Simulation summary

bare monoclinic ZrO2(-111), ordered monolayer of the phosphonic acid C11H25O4P (R-PO(OH)2 → RPO3H* + H*, R = 11-hydroxyundecyl, H* on a surface anion), 4.51 molecules per nm², 2 per cell | BEEF-vdW on rev-vdW-DF2 geometries (remark: this kind of calculation missed its lab check; such changes were mostly too negative; a proton has passed between the heads, so the equation gives their average form) | surface-dipole contribution to the work function change on coating (vacuum-level step, no band bending): -0.70 eV
bare tetragonal W2N(001), of the β-Mo2N type, ordered monolayer of the amine C18H39N (R-NH2 → RNH2*, R = octadecyl), 5.46 molecules per nm², 1 per cell | rev-vdW-DF2 (remark: this kind of calculation missed its lab check; such changes were mostly too negative; its size may be too small, as electrons can leak through the layer) | work function change upon coating: -2.56 eV
uncovered (110) surface of SnO2 with the rutile structure, ordered monolayer of the alcohol C12H26O (R-OH → RO* + H*, R = dodecyl, H* on a surface anion), 3.11 molecules per square nanometre, with 2 in the computational cell | rev-vdW-DF2 (remark: this kind of calculation missed its lab check; sensitive to the slab's thickness; such changes were mostly too negative) | surface-dipole contribution to the work function change on coating (vacuum-level step, no band bending): -1.19 eV
bare Rh(111), ordered monolayer of the carboxylic acid C5H10O2 (R-COOH → RCOO* + ½ H2, R = butyl), 4.02 molecules per nm², 1 per cell | r²SCAN+rVV10 on rev-vdW-DF2 geometries (remark: this kind of calculation missed its lab check; such changes were mostly too negative) | work function change upon coating: -1.52 eV
pristine Ta(110), ordered monolayer of the amine C8H19N (R-NH2 → RNH2*, R = octyl), 4.35 molecules per square nanometre, with 1 in the computational cell | rev-vdW-DF2 (remark: this kind of calculation missed its lab check; such changes were mostly too negative) | work function change upon coating: -2.80 eV
bare tetragonal SrTiO3(001), SrO-ended, ordered monolayer of the thiol C18H38S (R-SH → RS* + H*, R = octadecyl, H* on a surface anion), 4.95 molecules per square nanometre, with 3 in the computational cell | rev-vdW-DF2 (remark: this kind of calculation missed its lab check; such changes were mostly too negative; protons moved, so the layer isn't quite the equation's product) | surface-dipole contribution to the work function change on coating (vacuum-level step, no band bending): 1.89 eV
pristine Pt(111), ordered monolayer of the carboxylic acid C12H25NO2 (R-COOH → RCOO* + ½ H2, R = 11-aminoundecyl), 3.75 molecules per square nanometre, with 1 in the computational cell | BEEF-vdW on rev-vdW-DF2 geometries (remark: this kind of calculation missed its lab check; such changes were mostly too negative) | work function change upon coating: -2.65 eV
β-Si3N4(0001) substrate with 6.0 OH sites/nm² and 6.0 NH sites/nm², ordered monolayer of the silanetriol C11H24O3Si (O-H* + R-Si(OH)3 → O-Si(OH)2R* + H2O, R = undec-10-enyl), 4 molecules per square nanometre, with 2 in the computational cell | optB88-vdW on rev-vdW-DF2 geometries (remark: this kind of calculation missed its lab check; such changes were mostly too negative; the silanes aren't cross-linked) | surface-dipole contribution to the work function change on coating (vacuum-level step, no band bending): -1.24 eV
pristine Au(111), ordered monolayer of the carboxylic acid C12H25NO2 (R-COOH → RCOO* + ½ H2, R = 11-aminoundecyl), 3.92 molecules per square nanometre, with 2 in the computational cell | BEEF-vdW on rev-vdW-DF2 geometries (remark: this kind of calculation missed its lab check; such changes were mostly too negative; without the herringbone reconstruction) | work function change upon coating: -0.18 eV
clean GaN(10-10) surface, ordered monolayer of the thiol C12H10S (R-SH → RS* + H*, R = biphenyl-4-yl, H* on a surface anion), 3.04 molecules per square nanometre, with 1 in the computational cell | r²SCAN+rVV10 on rev-vdW-DF2 geometries (remark: this kind of calculation missed its lab check; such changes were mostly too negative) | surface-dipole contribution to the work function change on coating (vacuum-level step, no band bending): -0.66 eV
bare Ag(111), ordered monolayer of the alkyne C14H26 (R-C≡CH → RCC* + ½ H2, R = dodecyl), 5.56 molecules per nm², 2 per cell | rev-vdW-DF2 (remark: this kind of calculation missed its lab check; such changes were mostly too negative) | work function change upon coating: -1.68 eV
pristine Cu(100), ordered monolayer of the phosphonic acid C12H24F3O3P (R-PO(OH)2 → RPO3H* + ½ H2, R = 12,12,12-trifluorododecyl), 3.94 molecules per square nanometre, with 1 in the computational cell | optB88-vdW on rev-vdW-DF2 geometries (remark: this kind of calculation missed its lab check; such changes were mostly too negative; noisy by about 0.05 eV) | work function change upon coating: 0.03 eV
bare MgO(100), ordered monolayer of the carboxylic acid C13H26O2 (R-COOH → RCOO* + H*, R = dodecyl, H* on a surface anion), 3.25 molecules per nm², 2 per cell | optB88-vdW on rev-vdW-DF2 geometries (remark: this kind of calculation missed its lab check; such changes were mostly too negative) | surface-dipole contribution to the work function change on coating (vacuum-level step, no band bending): 0.78 eV
HfO2(-111) (monoclinic, clean surface), ordered monolayer of the sulfonic acid C4H10O3S (R-SO3H → RSO3* + H*, R = butyl, H* on a surface anion), 2.29 molecules per square nanometre, with 1 in the computational cell | rev-vdW-DF2 (remark: this kind of calculation missed its lab check; such changes were mostly too negative) | surface-dipole contribution to the work function change on coating (vacuum-level step, no band bending): -1.64 eV
uncovered (110) surface of TiO2 with the rutile structure, ordered monolayer of the carboxylic acid C13H23F3O2 (R-COOH → RCOO* + H*, R = 12,12,12-trifluorododecyl, H* on a surface anion), 2.61 molecules per square nanometre, with 1 in the computational cell | r²SCAN+rVV10 on rev-vdW-DF2 geometries (remark: this kind of calculation missed its lab check; sensitive to the slab's thickness; such changes were mostly too negative) | surface-dipole contribution to the work function change on coating (vacuum-level step, no band bending): -0.37 eV
Si(111), with one OH on each top Si atom, ordered monolayer of the aminosilane C22H49NSi (O-H* + R-SiMe2(NMe2) → O-SiMe2R* + HNMe2, R = octadecyl), 2.23 molecules per square nanometre, with 2 in the computational cell | optB88-vdW on rev-vdW-DF2 geometries (remark: this kind of calculation missed its lab check; such changes were mostly too negative) | surface-dipole contribution to the work function change on coating (vacuum-level step, no band bending): -0.31 eV
bare ZrN(100), ordered monolayer of the amine C4H11N (R-NH2 → RNH2*, R = butyl), 4.77 molecules per nm², 1 per cell | rev-vdW-DF2 (remark: this kind of calculation missed its lab check; such changes were mostly too negative; its size may be too small, as electrons can leak through the layer) | work function change upon coating: -1.03 eV
pristine (1-102) face of the α polymorph of Al2O3, ordered monolayer of the phosphonic acid C6H7O3P (R-PO(OH)2 → RPO3H* + H*, R = phenyl, H* on a surface anion), 2.74 molecules per square nanometre, with 2 in the computational cell | r²SCAN+rVV10 on rev-vdW-DF2 geometries (remark: this kind of calculation missed its lab check; such changes were mostly too negative; protons moved, so the layer isn't quite the equation's product) | surface-dipole contribution to the work function change on coating (vacuum-level step, no band bending): -0.09 eV
clean hexagonal La2O3(0001), ordered monolayer of the carboxylic acid C11H5F17O2 (R-COOH → RCOO* + H*, R = 1H,1H,2H,2H-perfluorodecyl, H* on a surface anion), 2.49 molecules per square nanometre, with 1 in the computational cell | rev-vdW-DF2 (remark: this kind of calculation missed its lab check; such changes were mostly too negative; includes a rearrangement of the surface) | surface-dipole contribution to the work function change on coating (vacuum-level step, no band bending): 0.44 eV
4H-SiC (0001) bearing a single OH on each uppermost Si atom, ordered monolayer of the aminosilane C15H35NSi (O-H* + R-SiMe2(NMe2) → O-SiMe2R* + HNMe2, R = undecyl), 3.05 molecules per square nanometre, with 1 in the computational cell | optB88-vdW on rev-vdW-DF2 geometries (remark: this kind of calculation missed its lab check; on the hexagonally stacked one of this polytype's two terraces; such changes were mostly too negative; the uncoated slab has two close forms, which differ in work function; the reference surface relaxed to a lower form) | surface-dipole contribution to the work function change on coating (vacuum-level step, no band bending): -0.56 eV
clean NiAl(110) surface, ordered monolayer of the alkyne C6H10 (R-C≡CH → RCC* + ½ H2, R = butyl), 4.33 molecules per square nanometre, with 1 in the computational cell | rev-vdW-DF2 (remark: this kind of calculation missed its lab check; such changes were mostly too negative) | work function change upon coating: -1.37 eV
pristine Ti(0001), ordered monolayer of the phosphonic acid C4H11O3P (R-PO(OH)2 → RPO3H* + ½ H2, R = butyl), 4.49 molecules per square nanometre, with 1 in the computational cell | optB88-vdW on rev-vdW-DF2 geometries (remark: this kind of calculation missed its lab check; r2SCAN+rVV10's magnetism here may be an artefact; such changes were mostly too negative; noisy by about 0.05 eV; without spin, though the layer may be magnetic) | work function change upon coating: -2.20 eV
uncovered (110) surface of GeO2 with the rutile structure, ordered monolayer of the carboxylic acid C19H38O2 (R-COOH → RCOO* + H*, R = octadecyl, H* on a surface anion), 2.8 molecules per square nanometre, with 1 in the computational cell | optB88-vdW on rev-vdW-DF2 geometries (remark: this kind of calculation missed its lab check; sensitive to the slab's thickness; such changes were mostly too negative) | surface-dipole contribution to the work function change on coating (vacuum-level step, no band bending): -2.52 eV
pristine Al(111), ordered monolayer of the carboxylic acid C13H23F3O2 (R-COOH → RCOO* + ½ H2, R = 12,12,12-trifluorododecyl), 3.63 molecules per square nanometre, with 1 in the computational cell | rev-vdW-DF2 (remark: this kind of calculation missed its lab check; such changes were mostly too negative; a thicker slab binds a little more weakly) | work function change upon coating: -0.36 eV
bare wurtzite ZnO(10-10), ordered monolayer of the phosphonic acid C6H2F5O3P (R-PO(OH)2 → RPO3H* + H*, R = pentafluorophenyl, H* on a surface anion), 2.39 molecules per nm², 2 per cell | optB88-vdW on rev-vdW-DF2 geometries (remark: this kind of calculation missed its lab check; such changes were mostly too negative; protons moved, so the layer isn't quite the equation's product) | surface-dipole contribution to the work function change on coating (vacuum-level step, no band bending): 0.95 eV
pristine Nb(110), ordered monolayer of the carboxylic acid C5H10O2 (R-COOH → RCOO* + ½ H2, R = butyl), 4.34 molecules per square nanometre, with 1 in the computational cell | rev-vdW-DF2 (remark: this kind of calculation missed its lab check; such changes were mostly too negative; a carboxylate has bent over, and binds through its carbon too) | work function change upon coating: -1.23 eV
clean AlN(10-10) surface, ordered monolayer of the sulfonic acid C12H26O3S (R-SO3H → RSO3* + H*, R = dodecyl, H* on a surface anion), 2.59 molecules per square nanometre, with 2 in the computational cell | rev-vdW-DF2 (remark: this kind of calculation missed its lab check; such changes were mostly too negative) | surface-dipole contribution to the work function change on coating (vacuum-level step, no band bending): -0.31 eV
pristine Ir(111), ordered monolayer of the alcohol C10H5F17O (R-OH → RO* + ½ H2, R = 1H,1H,2H,2H-perfluorodecyl), 2.62 molecules per square nanometre, with 1 in the computational cell | BEEF-vdW on rev-vdW-DF2 geometries (remark: this kind of calculation missed its lab check; such changes were mostly too negative) | work function change upon coating: -0.18 eV
pristine Co(0001), ordered monolayer of the alkyne C8H6 (R-C≡CH → RCC* + ½ H2, R = phenyl), 3.17 molecules per square nanometre, with 1 in the computational cell | optB88-vdW on rev-vdW-DF2 geometries (remark: this kind of calculation missed its lab check; such changes were mostly too negative; noisy by about 0.05 eV) | work function change upon coating: -1.17 eV
pristine Ni(111), ordered monolayer of the thiol C11H24OS (R-SH → RS* + ½ H2, R = 11-hydroxyundecyl), 3.85 molecules per square nanometre, with 1 in the computational cell | rev-vdW-DF2 (remark: this kind of calculation missed its lab check; such changes were mostly too negative) | work function change upon coating: -1.54 eV